Computed values

According to r2SCAN-D4//ωB97X-D3(BJ), dissociative ionization of gaseous CrOBr into CrO + Br⁺ + 2 e⁻ by electron impact (remark: not checked against measurements) has a thermochemical threshold energy at 0 K of 15.61 eV. At the r2SCAN ΔSCF level, substitutional Au on the Si site in α-quartz silicon dioxide [P3_221] (charge -1, atom: Au with 4 O at 1.94 to 1.96 Å, part of the defect) (remark: such values missed their lab check, which had only other elements; the frozen core may make Au's shifts too large) shows a core-level Au 4f binding-energy shift (relative to Au on Si's site at charge -3) of 5.44 eV, an initial-state part of the Au 4f shift (relative to Au on Si's site at charge -3) of 5.70 eV and a final-state (screening) part of the Au 4f shift (relative to Au on Si's site at charge -3) of -0.26 eV. At the HSE06-D3(BJ)//r2SCAN+rVV10 level, the reaction O-H* + Hf(NEtMe)4 → O-Hf(NEtMe)3* + HNEtMe (Hf(NEtMe)4 = tetrakis(ethylmethylamido)hafnium) at a full inhibitor layer of acetic acid (bound by AcOH + OH* → C2H3O2* + H2O; 6.7 per nm²), less one molecule per cell, on amorphous HfO2 surface with an OH density of 6.7 nm⁻² (1.19 nm² cell) (remark: not checked against measurements; a surface atom is drawn up, over an unknown barrier; crowded by its periodic images; from a constrained structure, not a true saddle; one patch of a glass that a learned potential made; the true top may be higher) shows an activation barrier (from the adsorbed state) of 1.04 eV. At the rev-vdW-DF2 level, Co(PF3)4(ads) on CoSi2(111) with Si termination (remark: this method missed its lab check; the surface itself rearranges) shows a formation energy (against Co(s), HF(g), PH3(g) and H2(g)) of -7.63 eV. According to PBEsol (partly with r2SCAN force constants) + T-matrix and Boltzmann transport, a vacancy on the O sublattice of ZnInGaO4 (indium gallium zinc oxide) [R3m] (ordered model, (1 Ga + 3 In)-coordinated O site, charge +2, no free-carrier scattering, 1e20 defects/cm³, 300 K, relaxation-time approximation) (remark: the same calculation in r2SCAN missed its lab check on dopants that give free carriers; the defect's scattering is probably a little low; the real, disordered material conducts heat much less well; a lower structure may have been missed; this charge state may not be the stable one) has a phonon frequency (below which 50% of the heat is carried) of 1.4 THz and a phonon mean free path (below which 50% of the heat is carried) of 230 nm. According to r2SCAN+rVV10, the ligand transfer O* + Hacac → O-H* + acac*, which hands acac to a top Y atom (originally bonded to 5 O) on bare (111) facet of bixbyite-structured Y2O3 (1.94 nm² cell) has a Bader charge of the reacting Y atom at the transition state of 2.19 e and a Bader charge of the reacting H atom at the transition state of 0.65 e. According to r2SCAN with HSE06 band edges, substitutional Y on the Zr site in ZrO2 (zirconium oxide) [Pca2_1] (remark: this method missed its lab check) has a lowest stable charge of -1 e. At the r2SCAN with semicore states level, an O atom (bonded to 1 In and 3 Zn at 1.96 to 2.32 Å) in amorphous In-Zn oxide (In:Zn = 1:3) (defect-free, quenched sample 2) (remark: such values missed their lab check; a learned potential made the glass) shows a quadrupole coupling C_Q of ¹⁷O of -2.14 MHz. At the harmonic transition-state theory on optB88-vdW//rev-vdW-DF2 level, the reaction Cu(acac)2* → Cu(acac)* + acac* on Al-terminated θ-CuAl2(001) precovered with 1.1 acac per nm² (1.83 nm² cell, acac: acetylacetonate) (remark: the same calculation in rev-vdW-DF2 missed its lab check on clean surfaces' barriers; it may split as it lands; the barrier may be far too high, as the path may not begin at the reactant's lowest pose; the surface itself rearranges; may be too fast, as any rise to the separated fragments isn't counted) shows a log10 of the forward rate constant in s⁻¹ (200 °C) of -0.6, a log10 of the forward rate constant in s⁻¹ (300 °C) of 1.8 and a log10 of the forward rate constant in s⁻¹ (400 °C) of 3.4. At the RPBE//rev-vdW-DF2 level, the reaction CCHCHCHCC* → CCHCHCHC* + C* on Al/Sc-terminated Al3Sc(111) shows an activation barrier from the adsorbed reactant of 0.96 eV. At the LAK on r2SCAN geometries level, an O atom (bonded to 3 Ga; 2.52 Å from the defect) at interstitial H (charge -1; as H on metal; nearest metals Ga at 1.5 Å, Ga at 2.1 Å, In at 2.8 Å, Ga at 2.8 Å and In at 2.9 Å) in non-crystalline In-Ga oxide of metal composition In:Ga = 1:2 (remark: such values missed their lab check; a learned potential made the glass; usually not the lowest form at this charge) shows a quadrupole coupling C_Q of ¹⁷O of 4.74 MHz. At the PBEsol level, randomly distributed substitutional Si on Ti sites in Ti5Si3 (pentatitanium trisilicide) [P6_3/mcm] (6.2 per 100 lattice sites, or 10% of the Ti sites) shows a density of states at the Fermi level of 0.69 states/(eV atom). According to CCSD(T)//ωB97X-D3(BJ), the gas-phase dissociative ionization e⁻ + SeHMe → SeH⁺ + CH3 + 2 e⁻ (remark: not checked against measurements) has a thermochemical threshold energy at 0 K of 12.37 eV. According to one-shot HSE06 on r2SCAN+rVV10 orbitals and geometries, a free-standing (010) film of 6 cation layers cut from polar orthorhombic (Pca21) Hf0.5Zr0.5O2 (polar axis c, Hf and Zr in alternate planes, 2×1 cell, bare) (remark: not checked against measurements) has a surface energy (mean of both faces) of 1.60 J/m2, an energy relative to the bulk monoclinic (P21/c) phase of 508.9 meV per cation and an energy of the crystal that it was cut from relative to the bulk monoclinic (P21/c) phase of 66.1 meV per cation. According to rev-vdW-DF2//r2SCAN+rVV10, the etch step (*Si)(*SiH)SiF2 + HF(g) + H2O(g) → (*Si)SiF3 + *SiH2 + H2O(g) (HF breaking the Si-Si chain bond, with H2O as the proton's relay; once the site has reacted with 1 HF) on Si(110) surface with each topmost Si atom bonded to one H atom (1.25 nm² cell) (remark: not checked against measurements) has a co-adsorption energy of both molecules before reaction (negative if bound) of -0.78 eV, a reaction energy (from the separated reactants to the separated products) of -0.57 eV, a reaction energy (from the separated reactants to the separated products, at the best site found) of -0.71 eV, a reaction energy (from the separated reactants to the adsorbed products, before desorption) of -0.80 eV and a desorption energy of the gaseous product of 0.22 eV. At the PBEsol on HSE06 geometries level, substitutional C on the Al site in α-aluminium oxide [R-3c] (charge +2, spin 1/2, about C1 symmetry, nucleus: Al with 6 O at 1.85 to 1.97 Å, 3.36 Å from the atom with the most spin) (remark: the isotropic part lacks core polarization) shows an isotropic ²⁷Al hyperfine coupling a of -5.56 MHz and an axial ²⁷Al hyperfine coupling b (A∥ = a + 2b) of 0.51 MHz.